DFT results

NaSeO$_{4}$ [P-1, triclinic] | PBEsol | θ$_{D}$ from the mean sound velocity: 282.1 K
LaScO$_{3}$ [P-6m2, hexagonal] | PET-OMat-S+D3(BJ) (machine-learned potential) | C44: 22.32 GPa | Poisson's ratio (Voigt–Reuss–Hill average): 0.355 | longitudinal sound velocity v$_{l}$ (polycrystalline): 6.175 km/s | transverse sound velocity v$_{t}$ of the polycrystalline aggregate: 2.927 km/s | θ$_{D}$ from the mean sound velocity: 370.3 K